r2SCAN+rVV10 run on Ca2InCl5 in Cmcm finished: magnetic moment per atom = 0.0 μ_B/atom
r2SCAN+rVV10 run on C3AsN3F8 in C2/c, (010) surface finished: surface formation energy = 0.1 J/m²
r2SCAN+rVV10 run on TiAl2 in Cmmm, orthorhombic finished: magnetic moment per atom = 0.0 μ_B/atom
r2SCAN run on Ba2MgUO6 in Fm-3m, (110) surface finished: ionization energy = 5.5 eV
r2SCAN run on ScHfOs2 in Fm-3m, cubic finished: specific surface energy of the easiest face in its most favourable termination = 1.53 J/m², Φ (lowest-energy face, lowest-energy termination) = 2.84 eV
r2SCAN+rVV10 run on K6BeO4 in P6_3mc, hexagonal, (10-11)-oriented surface (remark: perhaps lowered by a distortion) finished: surface formation energy = 0.4 J/m²
r2SCAN run on CaAl2Si2-type BaCd2As2 in P-3m1 finished: cell volume per atom = 28 Å³ per atom
a calculation of effective masses (r2SCAN on HSE06+D3's structure, without spin-orbit coupling) run on copper zinc silicon sulfide in Pmn2_1, orthorhombic finished: DOS effective mass of electrons mde = 0.30 m_0, DOS effective mass md* for holes = 1.37 m_0, direction-averaged hole mass = 1.14 m_0, minimum energy separation to the next conduction band for states near the CBM = 0.30 eV, electron effective mass in the lightest direction = 0.21 m_0, largest principal value of the conduction-band effective mass tensor = 0.41 m_0
r2SCAN run on Zr2S in Pnnm, orthorhombic finished: formation enthalpy = -1.2 eV atom⁻¹
HSE06 run on Zn2GeSiN4 in P2_1, monoclinic finished: computed minimum direct band gap = 4.20 eV
r2SCAN run on Sr7Al12WO24Se2 in Cm, monoclinic finished: crystal density = 3.45 g/cc, E_hull (compound itself excluded from the hull) = 126 meV per atom, cohesive energy of the solid = 6.03 eV atom⁻¹
r2SCAN run on L12 TaRh3 in Pm-3m, (211) surface finished: work function Φ = 4.5 eV
r2SCAN run on Ba24Hf5VO36 in P-1, triclinic finished: formation enthalpy = -3.1 eV atom⁻¹
r2SCAN run on Sr2Pb(AsO4)2 in R-3m, rhombohedral finished: bulk modulus B = 92 GPa
r2SCAN run on AgIr2O6 in P-31m, neutral O vacancy finished: change in net magnetic moment per vacancy = 2.19 Bohr magnetons
r2SCAN+U run on CaV4O8 in Cm, monoclinic finished: bulk modulus B = 65 GPa